Calculated properties

Crystal & Space group & System & Functional & Remark & Result \\
\hline
Si2CSn & No. 40 & - & r2SCAN & - & volumetric mass density 4.498 g/cm³; average nearest-neighbor distance ⟨d_NN⟩ 1.988 Å; a 3.183 Å; length of lattice vector b 11.11 Å; lattice parameter c 7.808 Å; C–neighbour distance averaged over the 4 closest atoms 1.988 Å \\
V2In(110) surface & No. 139 & film thickness 6.7 Å & PBEsol & - & work function Φ 4.48 eV \\
CuCoS2(11-20) surface & No. 166 & film thickness 14.9 Å & HSE06 & - & computed minimum direct energy gap 1.496 eV \\
AuAg3In8 & Pm-3m & (111) surface, 7.6 Å film & r2SCAN & - & average nearest-neighbor distance ⟨d_NN⟩ 2.825 Å; z_max − z_min of the slab's atomic positions 5.731 Å; minimum atomic pair distance r_min 2.800 Å \\
BaCaAu2As2(11-20) surface & No. 164 & film thickness 6.7 Å & HSEsol+SOC & - & computed minimum direct energy gap 0.191 eV \\
MnCoGe(11-20) surface & No. 194 & film thickness 4.0 Å & PBEsol & - & work function Φ 4.69 eV \\
Ti2ZnN MAX phase & - & point defect B(N), site fraction 1/8 & SG4 & doubtful: it includes the strain energy of another functional's geometry & substitution energy E_sub 3.26 eV \\
LaScO3 & P-6m2 & (11-20) surface, 11.9 Å film & r2SCAN & - & electron affinity (EA) 3.85 eV \\
Zr3AlC2 MAX phase & No. 194 & point defect Au(Zr) (6-fold site), site fraction 1/24 & r2SCAN & - & a 3.344 Å; lattice parameter c 19.86 Å; doped-site bond distance d_avg, averaged over the 6 nearest neighbours 2.515 Å; relative variation of the volume per atom 0.126 % \\
K2Cu3Ge5O14 & No. 2 & point defect Ga(Ge) (site 3 of 3), site fraction 1/5 & HSE06 & doubtful & computed maximum gap around the Fermi energy 1.653 eV \\
IGZO & No. 160 & point defect Ca(Zn), site fraction 1/4 & PBEsol & - & substitution energy E_sub -2.78 eV \\
BaTeSe & Imm2 & - & PBEsol & doubtful: it relaxed to a cell whose proportions differ from the given one's by over 8% & electronic DOS in a window of about ±0.4 eV centered on the Fermi energy 0.157 states/eV per atom \\
Sr4Te3(11-20) surface & No. 166 & film thickness 11.5 Å & r2SCAN & - & γ_surf 0.57 J m⁻² \\
Ta4Nb & I4/m & (001) surface, 11.5 Å film & rMS-RPBEl & - & electronic DOS in a window of about ±0.2 eV centered on the Fermi energy 1.079 states/eV per atom \\
cesium calcium iodide & No. 63 & point defect Te(I) (5-fold site), site fraction 1/18 & DD-RSH-CAM & - & computed gap between the highest occupied and lowest unoccupied levels 3.045 eV; M_tot per cell 1 μ_B; maximum atom-resolved spin moment 0.603 μ_B \\
Ca3GaN & Pm-3m & neutral N vacancy, 35-atom cell & r2SCAN & - & electronic DOS in a window of about ±0.4 eV centered on the Fermi energy 0.655 states/eV per atom \\
PdAgS4 & P2/c & - & r2SCAN & - & electronic DOS in a window of about ±0.4 eV centered on the Fermi energy 0.510 states/eV per atom \\
VSe2H & - & neutral point defect Vac(V) in a sheet, 48 atoms per supercell & r2SCAN & - & work function Φ 5.66 eV \\
lacunar spinel V4GaSe8 & No. 216 & - & HSE06 & - & maximum atom-resolved spin moment 1.492 μ_B \\
PtSTe & No. 6 & point defect Cl(S) (site 3 of 4), site fraction 1/16 & optB88-vdW & - & electronic DOS in a window of about ±0.4 eV centered on the Fermi energy 0.344 states/eV per atom \\
Co2Ni3Pt5Cu6 & No. 1 & - & EAM (force field) & - & atomic volume 12.4 Å³/atom \\
GaF3 & R-3m & - & PET-MAD-S 1.6 (machine-learned potential) & - & Voigt–Reuss–Hill shear modulus 62.53 GPa; isotropic Young's modulus in the Voigt–Reuss–Hill (VRH) scheme 161.2 GPa; single-crystal elastic constant C11 207.1 GPa; single-crystal elastic constant C12 72.41 GPa; single-crystal elastic constant C13 103.0 GPa; single-crystal elastic constant C33 176.9 GPa \\
CaCuBi(100) surface & No. 129 & film thickness 11.3 Å & r2SCAN & - & work function Φ 3.17 eV \\
Zr3In4 & No. 127 & - & r2SCAN & - & volumetric mass density 7.304 g/cm³; average nearest-neighbor distance ⟨d_NN⟩ 3.030 Å; a 10.21 Å; lattice parameter c 3.196 Å; Zr–neighbour distance averaged over the 10 closest atoms 3.134 Å \\